an O vacancy near the interface of amorphous Hf0.5Zr0.5O2 on amorphous SiO2, 5.4 Å into the amorphous SiO2 from interface 1, total charge 0, reaction: Si-Si + H2 → Si-H + H-Si / RPBE (remark: one path at one site in one model; not checked against measurements) / energy of the initial state relative to the neutral site alone and H2 in the gas: 0.04 eV / energy of the transition state relative to the neutral site alone and H2 in the gas: 3.57 eV
α-quartz SiO2 (space group P3221), Hf on Si's site next to interstitial Na, charge 0, spin 1/2, about C1 symmetry / DD-PBE0 on HSE06 geometries (remark: this charge is never the stable one) / net spin on all the Hf atoms: 0.61 electrons / net spin on all the Na atoms: 0.01 electrons / net spin on all the O atoms: 0.36 electrons / net spin on all the Si atoms: 0.03 electrons